First-principles data

Q: What does G0W0 with spin-orbit coupling give for Cd3Se2S [P3m1]?
A: The computed band gap is 1.70 eV.

Q: What does DFT (PBEsol) give for NaCl-type ThC?
A: The energy of formation is -0.26 eV per atom.
Experiment gives ThC (Fm-3m) a formation enthalpy of -29.6 kcal/mol, or -0.642 eV/atom (298.15 K, combustion calorimetry).